Computed values

Task: estimate the r2SCAN+rVV10 result for PdSbAs (Pmn2₁).
Answer: compression modulus 109 GPa

Task: estimate the r2SCAN meta-GGA result for TaGa (Cmcm).
Answer: compression modulus 184 GPa

Task: estimate the r2SCAN+U result for CoNbO₄ (C2/m).
Answer: compression modulus 193 GPa

Q: What does r2SCAN meta-GGA give for NbNiSi₂ (P4/nmm)?
A: The compression modulus is 184 GPa.

Q: What does r2SCAN meta-GGA give for Nb₄Ni₅Sn₅ (I-4)?
A: The compression modulus is 138 GPa.

Q: What does r2SCAN+rVV10 give for SrC₄H₄O₆·H₂O (P2₁)?
A: The compression modulus is 28 GPa.

Q: What does r2SCAN meta-GGA give for ErNiGa₄ (Cmcm)?
A: The compression modulus is 102 GPa.

Task: estimate the r2SCAN meta-GGA result for K₂Mo₂O₇ (P-1).
Answer: compression modulus 33 GPa

Task: estimate the r2SCAN meta-GGA result for A15 Mo3Os (Pm-3n).
Answer: compression modulus 306 GPa

Task: estimate the r2SCAN meta-GGA result for Zr₅CuSn₃ (P6₃/mcm).
Answer: compression modulus 118 GPa

Task: estimate the r2SCAN meta-GGA result for CsCl-type CaCd.
Answer: compression modulus 35 GPa

Q: What does r2SCAN meta-GGA give for KGe (I4₁/acd)?
A: The compression modulus is 18 GPa.

Task: estimate the r2SCAN meta-GGA result for GdCdSn (P-62m).
Answer: compression modulus 64 GPa

Task: estimate the r2SCAN+rVV10 result for In₂SiTe (I-42d).
Answer: compression modulus 48 GPa

Task: estimate the r2SCAN meta-GGA result for Ga2Sn2Se5 (Pna21).
Answer: compression modulus 24 GPa

Task: estimate the r2SCAN+rVV10 result for Co₃InSn₂ (P6/mmm).
Answer: compression modulus 116 GPa

Q: What does r2SCAN meta-GGA give for ordered Zr₀.₇₅Ti₀.₂₅N (R-3m)?
A: The compression modulus is 266 GPa.

Q: What does r2SCAN meta-GGA give for Sc₂GaTe (P6₃/mmc)?
A: The compression modulus is 66 GPa.

Task: estimate the r2SCAN+rVV10 result for Tb₂OCl₃ (C2/m).
Answer: compression modulus 45 GPa

Task: estimate the r2SCAN+rVV10 result for NbS₃-HP.
Answer: compression modulus 47 GPa

Task: estimate the r2SCAN meta-GGA result for K2CdSiO4 (Pca21).
Answer: compression modulus 58 GPa

Task: estimate the r2SCAN meta-GGA result for La₃Cu₄As₄O₂ (I4/mmm).
Answer: compression modulus 88 GPa

Q: What does GGA-PBEsol give for Zr5N6 (C2/m)?
A: The compression modulus is 224 GPa.

Q: What does r2SCAN+rVV10 give for Pa₂Os (I4/mcm)?
A: The compression modulus is 153 GPa.